First-principles data

## Ge3Pd2Pt4 (#38)
PET-OMAD-S (machine-learned potential) results
atomic volume: 14.9 Å^3/atom

## AgAu3 (#164)
LDA results
atomic volume: 16.4 Å^3/atom

## C4Mo3Ti (#187)
PBEsol results
atomic volume: 10.3 Å^3/atom

## FePd (#194)
MEAM (force field) results
atomic volume: 13.6 Å^3/atom